DFT results

TiGeO₄ [F4̄3m, no. 216] by DFT-PBEsol => volume 22.6 Å³/atom
BiNaSSe [R3m, no. 160] by SCAN+rVV10 => volume 24.8 Å³/atom
alpha-GaCuO₂, uniaxially strained by -0.8% along [0001] by DFT-r2SCAN => static permittivity 9.7
Rh3AsP [I212121], +2.4% biaxial strain in the (100) plane by DFT-PBEsol => lowest optical phonon at the zone centre (negative if imaginary) -85.91 cm⁻¹
ordered Ge₀.₅Si₀.₅SSe [C2, no. 5] by PET-OMAD-S (machine-learned potential) => shear modulus (Hill average) 13.26 GPa, Young's modulus (Hill average) 32.31 GPa, Poisson's ratio (Hill average) 0.219, longitudinal speed of sound in a polycrystal 3.170 km/s, transverse speed of sound in a polycrystal 1.902 km/s, elastic Debye temperature 216.0 K
Ag₂GeMoN₄ [I4̄, no. 82] by PBEsol+DMFT => calculated band gap 0.94 eV
KTiF5 [Immm] by SG4 (remark: doubtful: it includes the strain energy of another functional's geometry) => energy of formation -3.24 eV/atom
LaSeO3Cl [P21/m] by SevenNet-l3i5+D3(BJ) (machine-learned potential) => bulk modulus 32 GPa
B20 RuGe, uniaxially strained by -1% along [111] by DFT-r2SCAN => energy relative to the unstrained cell 1.439 meV/atom, uniaxial stress, positive in tension -3.096 GPa
Sn₂CdSe₂Te [P3m1, no. 156], under biaxial strain of +3% in the (0001) plane by PET-MAD-S 1.6 (machine-learned potential) (remark: without LO-TO splitting) => top optical phonon 140 cm-1
Nb₂MgS₆ [C2/m, no. 12] by MACE-MPA-0 (machine-learned potential) (remark: doubtful: it relaxed to a cell whose proportions differ from the given one's by over 8%) => lowest optical phonon at the zone centre (negative if imaginary) 43.87 cm⁻¹
ordered K₁.₅Rb₀.₅SnAs₂ [Cm, no. 8] by DFT-PBEsol => calculated band gap 0.83 eV